DFT results

pristine (110) face of RuAl, ordered monolayer of the alcohol C8H18O (R-OH → RO* + ½ H2, R = octyl), 3.99 molecules per nm², 1 per cell by rev-vdW-DF2 (remark: this kind of calculation missed its lab check; r2SCAN+rVV10's magnetism here may be an artefact; such tilts were far too large) -> chain tilt angle from the surface normal 45 deg
unmodified tantalum (110), ordered monolayer of the carboxylic acid C13H26O2 (R-COOH → RCOO* + ½ H2, R = dodecyl), 4.35 molecules per nm², 1 per cell by rev-vdW-DF2 (remark: this kind of calculation missed its lab check; such tilts were far too large; a carboxylate has bent over, and binds through its carbon too) -> chain tilt angle from the surface normal 38 deg
pristine (100) face of ZrN, ordered monolayer of the carboxylic acid C5H10O2 (R-COOH → RCOO* + ½ H2, R = butyl), 4.77 molecules per nm², 1 per cell by rev-vdW-DF2 (remark: this kind of calculation missed its lab check; such tilts were far too large) -> chain tilt angle from the surface normal 35 deg
unmodified cobalt (0001), ordered monolayer of the thiol C18H38S (R-SH → RS* + ½ H2, R = octadecyl), 3.81 molecules per nm², 1 per cell by rev-vdW-DF2 (remark: this kind of calculation missed its lab check; such tilts were far too large) -> chain tilt angle from the surface normal 49 deg
unmodified platinum (111), ordered monolayer of the amine C12H27N (R-NH2 → RNH2*, R = dodecyl), 3.75 molecules per nm², 1 per cell by rev-vdW-DF2 (remark: this kind of calculation missed its lab check; such tilts were far too large) -> chain tilt angle from the surface normal 49 deg
pristine (10-10) face of AlN, ordered monolayer of the carboxylic acid C13H10O2 (R-COOH → RCOO* + H*, R = biphenyl-4-yl, H* on a surface anion), 3.24 molecules per nm², 1 per cell by rev-vdW-DF2 (remark: this kind of calculation missed its lab check; such tilts were far too large) -> chain tilt angle from the surface normal 45 deg
bare tetragonal SrTiO3(001), TiO2-ended, ordered monolayer of the phosphonic acid C10H6F17O3P (R-PO(OH)2 → RPO3H* + H*, R = 1H,1H,2H,2H-perfluorodecyl, H* on a surface anion), 3.3 molecules per nm², 1 per cell by rev-vdW-DF2 (remark: this kind of calculation missed its lab check; such tilts were far too large) -> chain tilt angle from the surface normal 37 deg
bare SnO2(110) in the rutile structure, ordered monolayer of the carboxylic acid C7H5F9O2 (R-COOH → RCOO* + H*, R = 1H,1H,2H,2H-perfluorohexyl, H* on a surface anion), 2.33 molecules per nm², 1 per cell by rev-vdW-DF2 (remark: this kind of calculation missed its lab check; sensitive to the slab's thickness; such tilts were far too large) -> chain tilt angle from the surface normal 62 deg
adsorbate-free anatase TiO2(101), ordered monolayer of the alcohol C10H5F17O (R-OH → RO* + H*, R = 1H,1H,2H,2H-perfluorodecyl, H* on a surface anion), 2.58 molecules per nm², 1 per cell by rev-vdW-DF2 (remark: this kind of calculation missed its lab check; such tilts were far too large; protons moved, so the layer isn't quite the equation's product) -> chain tilt angle from the surface normal 52 deg
hydroxylated alpha-Al2O3(1-102), 4.1 terminal OH nm⁻² and 4.1 bridging OH nm⁻², ordered monolayer of the silanetriol C4H12O3Si (O-H* + R-Si(OH)3 → O-Si(OH)2R* + H2O, R = butyl), 4.11 molecules per nm², 1 per cell by rev-vdW-DF2 (remark: this kind of calculation missed its lab check; such tilts were far too large; the silanes aren't cross-linked) -> chain tilt angle from the surface normal 54 deg
unmodified rhodium (111), ordered monolayer of the alcohol C4H10O (R-OH → RO* + ½ H2, R = butyl), 4.02 molecules per nm², 1 per cell by rev-vdW-DF2 (remark: this kind of calculation missed its lab check; such tilts were far too large) -> chain tilt angle from the surface normal 45 deg
bare Al(111), ordered monolayer of the phosphonic acid C4H11O3P (R-PO(OH)2 → RPO3H* + ½ H2, R = butyl), 3.63 molecules per nm², 1 per cell by rev-vdW-DF2 (remark: this kind of calculation missed its lab check; such tilts were far too large) -> chain tilt angle from the surface normal 62 deg
unmodified gold (111), ordered monolayer of the amine C4H11N (R-NH2 → RNH2*, R = butyl), 4.58 molecules per nm², 1 per cell by rev-vdW-DF2 (remark: this kind of calculation missed its lab check; such tilts were far too large; without the herringbone reconstruction) -> chain tilt angle from the surface normal 34 deg
pristine (110) face of NiAl, ordered monolayer of the alcohol C18H38O (R-OH → RO* + ½ H2, R = octadecyl), 4.33 molecules per nm², 1 per cell by rev-vdW-DF2 (remark: this kind of calculation missed its lab check; such tilts were far too large) -> chain tilt angle from the surface normal 41 deg